formula & space group & system & method & rise of the phonon-limited resistivity with temperature at 300 K in r2SCAN, with any correction for spin-orbit coupling [% per K] \\
\hline
ZrSiTe & #129 & spin-orbit: if heavy & Ziman's formula (on r2SCAN's electron-phonon coupling, with PBEsol's spin-orbit correction) & 0.394 \\
ScHfAs2 & #123 & spin-orbit: if heavy & Ziman's formula (on r2SCAN's electron-phonon coupling, with PBEsol's spin-orbit correction) & 0.358 \\
Hf3AlN & #63 & - & Ziman's formula (on r2SCAN's electron-phonon coupling, with PBEsol's spin-orbit correction) & 0.381 \\
HfTiAlN & #186 & spin-orbit: if heavy & Ziman's formula (on r2SCAN's electron-phonon coupling, with PBEsol's spin-orbit correction) & 0.423 \\
ThRhPd2 & P4/mmm & spin-orbit: if heavy & Ziman's formula (on r2SCAN's electron-phonon coupling, with PBEsol's spin-orbit correction) & 0.349 \\
LaInSb2 & P21/m & spin-orbit: if heavy & Ziman's formula (on r2SCAN's electron-phonon coupling, with PBEsol's spin-orbit correction) & 0.341 \\
Hf2B2N & R-3m & spin-orbit: if heavy & Ziman's formula (on r2SCAN's electron-phonon coupling, with PBEsol's spin-orbit correction) & 0.456 \\
Ta2Mo4C3N3 & Amm2 & - & Ziman's formula (on r2SCAN's electron-phonon coupling, with PBEsol's spin-orbit correction) & 0.473 \\
LuMg2N2 & #164 & spin-orbit: if heavy & Ziman's formula (on r2SCAN's electron-phonon coupling, with PBEsol's spin-orbit correction) & 0.426 \\
AcMg2Si2 & #123 & spin-orbit: if heavy & Ziman's formula (on r2SCAN's electron-phonon coupling, with PBEsol's spin-orbit correction) & 0.378 \\
HfZrAs2 & R-3m & spin-orbit: if heavy & Ziman's formula (on r2SCAN's electron-phonon coupling, with PBEsol's spin-orbit correction) & 0.344 \\
Hf3B2N2 & #166 & spin-orbit: if heavy & Ziman's formula (on r2SCAN's electron-phonon coupling, with PBEsol's spin-orbit correction) & 0.448 \\